With DFT (r2SCAN), we obtain for the threading dislocation of pure edge character (Burgers vector a) in gallium nitride (P63mc) (Burgers vector 1/3⟨11-20⟩, line along [0001], glide plane (1-100), core structure: 8 ring, dipole array with cores 18 Å apart) (remark: not checked against measurements) a core energy (core radius b) of 1.067 eV/Å, a line energy (core and elastic parts) of 2.413 eV/Å, a prelogarithmic elastic factor of 0.793 eV/Å and an excess volume per unit length of 1.6 Å³/Å.
With DFT (r2SCAN), we obtain for the positive Frank partial dislocation in boron phosphide (F-43m) (Burgers vector 1/3⟨111⟩, line along ⟨110⟩, fault plane (111), core structure: 5/7 ring, with every atom fourfold, dipole array with cores 16 Å apart) (remark: not checked against measurements; the cell has little or no gap, so it may not be converged) a core energy (core radius b, mean of the B and P cores) of 1.767 eV/Å and a line energy (core, elastic and stacking fault parts, mean of the B and P cores) of 2.252 eV/Å.
Calculations on the sessile Lomer edge dislocation in germanium (Fd-3m) (Burgers vector 1/2⟨110⟩, line along ⟨110⟩, glide plane (001), core structure: 5/7 ring, dipole array with cores 20 Å apart) with DFT (r2SCAN) (remark: not checked against measurements; the cell has little or no gap, so it may not be converged; depends a little on where the elastic correction puts the line; the crystal between the cell's cores is strongly sheared) yield a core energy (core radius b) of 0.089 eV/Å.
Calculations on the sessile Lomer edge dislocation in aluminum (Fm-3m) (Burgers vector 1/2⟨110⟩, line along ⟨110⟩, glide plane (001), core structure: compact, dipole array with cores 42 Å apart) with DFT (PBEsol) (remark: not checked against measurements; the shear moduli aren't converged) yield a core energy (core radius b) of 0.271 eV/Å and a prelogarithmic elastic factor of 0.199 eV/Å.
Calculations on the 30° Shockley partial dislocation in aluminum antimonide (F-43m) (Burgers vector 1/6⟨112⟩, line along ⟨110⟩, glide plane (111), core structure: glide set, with its core atoms paired along the line, dipole array with cores 21 Å apart) with DFT (r2SCAN) (remark: not checked against measurements) yield a core energy (core radius b, mean of the Al and Sb cores) of 0.116 eV/Å, a line energy (core, elastic and stacking fault parts, mean of the Al and Sb cores) of 0.322 eV/Å, a prelogarithmic elastic factor of 0.107 eV/Å and an excess volume per unit length (mean of the Al and Sb cores) of 1.4 Å³/Å.
With DFT (r2SCAN), we obtain for the 30° Shockley partial dislocation in zinc sulphide (F-43m) (Burgers vector 1/6⟨112⟩, line along ⟨110⟩, glide plane (111), core structure: glide set, unreconstructed, dipole array with cores 18 Å apart) (remark: not checked against measurements) a core energy (core radius b, mean of the S and Zn cores) of 0.176 eV/Å, a line energy (core, elastic and stacking fault parts, mean of the S and Zn cores) of 0.346 eV/Å, a prelogarithmic elastic factor of 0.091 eV/Å and an excess volume per unit length (mean of the S and Zn cores) of 1.5 Å³/Å.
With DFT (r2SCAN), we obtain for the perfect 60° dislocation in GaSb (F-43m) (Burgers vector 1/2⟨110⟩, line along ⟨110⟩, glide plane (111), core structure: glide set, with a 5/7 ring and a single period, dipole array with cores 21 Å apart) (remark: not checked against measurements) a core energy (core radius b, mean of the Ga and Sb cores) of 0.204 eV/Å, a line energy (core and elastic parts, mean of the Ga and Sb cores) of 0.763 eV/Å, a prelogarithmic elastic factor of 0.396 eV/Å and an excess volume per unit length (mean of the Ga and Sb cores) of 1.6 Å³/Å.
Calculations on the 1/3⟨11-20⟩(0001) edge dislocation in hafnium (P63/mmc) (b = 1/3⟨11-20⟩, line direction ⟨1-100⟩, slip plane (0001), dislocation dipole array with core separation 27 Å) with DFT (PBEsol) (remark: not checked against measurements; includes a splitting whose width the cell sets) yield a core energy (core radius b) of 0.304 eV/Å.
Calculations on the basal 90° Shockley partial in InN (P63mc) (Burgers vector 1/3⟨1-100⟩, line along ⟨11-20⟩, glide plane (0001), lowest core structure found, dipole array with cores 12 Å apart) with DFT (r2SCAN) (remark: not checked against measurements; the cell has little or no gap, so it may not be converged; a split core, whose energy depends on the cell; depends a little on where the elastic correction puts the line) yield a core energy (core radius b, mean of the In and N cores) of 0.412 eV/Å.
With DFT (r2SCAN), we obtain for the Frank partial bounding an intrinsic stacking fault in aluminum phosphide (F-43m) (Burgers vector b = 1/3⟨111⟩, dislocation line ∥ ⟨110⟩, stacking fault plane (111), most stable core found, periodic dipole array, core–core distance 19 Å) (remark: not checked against measurements) a core energy (core radius b, mean of the Al and P cores) of 0.966 eV/Å, a line energy (core, elastic and stacking fault parts, mean of the Al and P cores) of 1.199 eV/Å, a prelogarithmic elastic factor of 0.360 eV/Å and an excess volume per unit length (mean of the Al and P cores) of 0.5 Å³/Å.
With DFT (r2SCAN), we obtain for the 30° Shockley partial in C (Fd-3m) (Burgers vector 1/6⟨112⟩, line along ⟨110⟩, glide plane (111), core structure: glide set, with its core atoms paired along the line, dipole array with cores 11 Å apart) (remark: not checked against measurements) a core energy (core radius b) of 0.468 eV/Å, a line energy (core, elastic and stacking fault parts) of 1.567 eV/Å, a prelogarithmic elastic factor of 0.580 eV/Å and an excess volume per unit length of 1.1 Å³/Å.
Calculations on the positive Frank partial dislocation in silicon carbide (F-43m) (Burgers vector b = 1/3⟨111⟩, dislocation line ∥ ⟨110⟩, stacking fault plane (111), most stable core found, periodic dipole array, core–core distance 15 Å) with DFT (r2SCAN) (remark: not checked against measurements; the cell has little or no gap, so it may not be converged) yield a core energy (core radius b, mean of the C and Si cores) of 2.153 eV/Å and a line energy (core, elastic and stacking fault parts, mean of the C and Si cores) of 2.628 eV/Å.
With DFT (r2SCAN), we obtain for the threading dislocation of pure edge character (Burgers vector a) in aluminum nitride (P63mc) (Burgers vector 1/3⟨11-20⟩, line along [0001], glide plane (1-100), core structure: 4 ring, dipole array with cores 18 Å apart) (remark: not checked against measurements; depends a little on where the elastic correction puts the line) a core energy (core radius b) of 1.223 eV/Å.
Calculations on the positive Frank partial dislocation in boron nitride (F-43m) (Burgers vector b = 1/3⟨111⟩, dislocation line ∥ ⟨110⟩, stacking fault plane (111), most stable core found, periodic dipole array, core–core distance 12 Å) with DFT (r2SCAN) (remark: not checked against measurements; the cell has little or no gap, so it may not be converged; an electronic state is unsure) yield a core energy (core radius b, mean of the B and N cores) of 3.221 eV/Å and a line energy (core, elastic and stacking fault parts, mean of the B and N cores) of 3.962 eV/Å.
With DFT (r2SCAN), we obtain for the screw-oriented perfect dislocation in indium arsenide (F-43m) (1/2⟨110⟩ dislocation, line along ⟨110⟩, most stable core structure found, dipole array with a core–core distance of 21 Å) (remark: not checked against measurements; a filled level lies in the conduction band, which a lone core would probably empty; a split core, whose energy depends on the cell; the lowest core is split in two, so its energy depends on the cell) a core energy (core radius b) of 0.315 eV/Å and a line energy (core and elastic parts) of 0.589 eV/Å.